1. monoclinic HfO2 [P21/c], interstitial Ar: DD-RSH-CAM d_min(Ar–O), q = +2 2.46 Å, d_min(Ar–O), q = 0 2.33 Å, d_min(Ar–O), q = -1 2.37 Å
2. Cr_Mo in free-standing monolayer 2H-MoTe2: hybrid DFT (HSE06) (remark: a hybrid suits the metal reservoir poorly; a lower bound, as the guest's own compounds aren't counted; not checked against measurements) ΔEf, neutral charge state, Mo-rich, Cr supplied by bcc Cr 0.95 eV, ΔEf, neutral charge state, Te-rich, Cr supplied by bcc Cr -0.05 eV